* orthorhombic lanthanum zinc silicide (La3ZnSi3) (space group Imm2): DFT (r2SCAN) incompressibility 72 GPa
* trigonal calcium iridium phosphide (CaIr2P2) (space group P3221): DFT (r2SCAN) incompressibility 149 GPa
* cubic calcium beryllium oxide (Ca12Be17O29) (space group F-43m): DFT (r2SCAN) incompressibility 113 GPa
* trigonal barium silver zinc antimonide (Ba3Ag2Zn2Sb4) (space group P-3m1): r2SCAN+rVV10 incompressibility 46 GPa
* BaCrSbO6 (space group P312): r2SCAN+U incompressibility 96 GPa
* Ba8Bi5Sb (space group I-4): r2SCAN+rVV10 incompressibility 28 GPa
* orthorhombic PbZn4SiTeO10 (space group Pnma): DFT (r2SCAN) incompressibility 116 GPa
* monoclinic Ni(IO3)2·4H2O (space group P21/c): r2SCAN+rVV10 incompressibility 27 GPa
* monoclinic intermetallic Sr3Ni2Sn4 (space group C2/m): DFT (r2SCAN) incompressibility 50 GPa
* triclinic barium yttrium iron oxide (Ba4YFe3O12) (space group P-1): r2SCAN+U incompressibility 109 GPa
* MgTiZnGa (space group Pmmm): DFT (r2SCAN) incompressibility 90 GPa
* rhombohedral calcium zirconium tantalum nitride (Ca4Zr3TaN8) (space group R-3m): DFT (r2SCAN) incompressibility 185 GPa